TASK predicts that V_Al^{×} in TaPtAl intermetallic (space group F-43m) (24 atoms per supercell) (remark: doubtful: the moment doesn't fit the electron count, so bands are partly filled on this k-mesh) has a calculated electronic gap between occupied and empty levels of 0.000 eV.
r²SCAN+rVV10 gives C_N (6-fold site) in Ca3NbN3 (calcium niobium nitride) (space group Cmcm) (1/12 substitution) a calculated electronic gap between occupied and empty levels of 0.000 eV.
HSE06 hybrid DFT predicts that OsCs2O2F4 (space group C2/m) has a calculated electronic gap between occupied and empty levels of 3.162 eV.
r2SCAN meta-GGA predicts that SnHgAg2S2Se2 (space group C2) has a calculated electronic gap between occupied and empty levels of 0.132 eV.